[harmonic transition-state theory on optB88-vdW//rev-vdW-DF2] the reaction Ir(MeCp)(cod)* → Ir(cyclo[C(CH2)CHCHCHCH])(cod)* + H* on Ir(111) precovered with 0.6 (MeCp) per nm², 1.61 nm² cell, cod: 1,5-cyclooctadiene (remark: the same calculation in rev-vdW-DF2 missed its lab check on clean surfaces' barriers; may be too fast, as any rise to the separated fragments isn't counted): decadic logarithm of the forward rate coefficient in s⁻¹ at 200 °C = 3.5, decadic logarithm of the forward rate coefficient in s⁻¹ at 300 °C = 5.1, decadic logarithm of the forward rate coefficient in s⁻¹ at 400 °C = 6.2
[LAK on r2SCAN geometries] amorphous InGaZnO4 with a low mass density of 5.24 g cm⁻³, O atom (neighbours Ga at 1.84 Å (which has 4 O), Ga at 1.88 Å (3 O), In at 2.07 Å (5 O); 2.97 Å from the defect) at an O vacancy (charge 0; the missing O was bonded to 1 In, 1 Ga and 1 Zn; nearest metals Ga at 1.5 Å, Zn at 1.7 Å, In at 2.3 Å, Zn at 3.0 Å and Zn at 3.2 Å) (remark: such values missed their lab check; a learned potential made the glass; the structure isn't a minimum in HSE06): C_Q (e²qQ/h) of ¹⁷O = 4.96 MHz, asymmetry ηQ of the quadrupole coupling tensor = 0.36
[CCSD(T)//PBE0-D3(BJ)] the gas-phase reaction TaI4 → TaI3 + I: BDE at 298 K = 302.4 kJ/mol
[rev-vdW-DF2 with spin-orbit coupling] 5L MoS2 (AbA/BaB/AbA/BaB/AbA stacking), stacking listed bottom to top, anions in uppercase (remark: not checked against measurements): ΔV (electrostatic potential averaged over atomic sites, layer 2 − layer 1, counted from the bottom) = 8.6 mV, ΔV (electrostatic potential averaged over atomic sites, layer 3 − layer 2, counted from the bottom) = 0.1 mV, ΔV (electrostatic potential averaged over atomic sites, layer 4 − layer 3, counted from the bottom) = -0.1 mV, ΔV (electrostatic potential averaged over atomic sites, layer 5 − layer 4, counted from the bottom) = -8.6 mV
[ωB97X-D3(BJ)] gaseous BH(OH)2, name: dihydroxyborane: distance from the boron centre to a ligand hydrogen atom = 1.198 Å, shortest central atom–ligand distance d(B–O) = 1.360 Å, maximum centre-to-ligand B–O distance = 1.370 Å, min ∠H-B-O = 119 degrees, largest H–B–O bond angle = 122 degrees, O-B-O bond angle = 119 degrees
[LAK on r2SCAN geometries] non-crystalline In-Ga oxide of metal composition In:Ga = 3:1, O atom (bonded to 3 In; to 4 In without the defect; 3.23 Å from the defect) at interstitial H (charge +1; as a hydroxyl; nearest metals Ga at 2.4 Å, In at 2.5 Å, Ga at 2.5 Å, In at 2.6 Å and In at 3.3 Å) (remark: such values missed their lab check; a learned potential made the glass): C_Q (e²qQ/h) of ¹⁷O = 4.82 MHz
[PBEsol (partly with r2SCAN force constants) + T-matrix and Boltzmann transport] rutile stannic oxide, iron-on-tin substitution (FeSn), defect charge +1, spin moment 3 μB, concentration 1·10²⁰ cm⁻³, neglecting scattering by free electrons and holes (remark: the same calculation in r2SCAN missed its lab check on dopants that give free carriers; the defect's scattering is probably a little low; leaves out scattering by the defect's spin or reorientation; the change in the bonds probably reaches beyond the atoms calculated; sensitive to a small gap between the defect's levels): average phonon-defect relaxation rate 1/τ at 1.5 THz, force-constant change only = 0.46 ns⁻¹, average phonon-defect relaxation rate 1/τ at 2 THz, force-constant change only = 2.0 ns⁻¹, average phonon-defect relaxation rate 1/τ at 3 THz, force-constant change only = 47 ns⁻¹, average phonon-defect relaxation rate 1/τ at 4 THz, force-constant change only = 42 ns⁻¹, average phonon-defect relaxation rate 1/τ at 6 THz, force-constant change only = 63 ns⁻¹, average phonon-defect relaxation rate 1/τ at 8 THz, force-constant change only = 110 ns⁻¹
[RPBE//r2SCAN+rVV10] β-Si3N4(0001) with surface group densities of 6.0 nm⁻² for NH2 and 6.0 nm⁻² for NH, etch step (*N)2ZrF2 + H2O(g) → (*N)ZrF2(OH) + *NH (H2O breaking the Zr-N back bond; once the site has reacted with 1 HF; Zr in place of the reacting Si atom; the site also has a dative bond to *NH; the site also has a dative bond to *NH2), 1.50 nm² supercell (remark: not checked against measurements; other bonds change too): ΔE_rxn (separated reactants → product, best site found) = -0.63 eV